Computed values

When a freestanding sheet of ordered W₀.₅Mo₀.₅Se₂ is calculated with PBE, the theoretical band gap is 1.46 eV.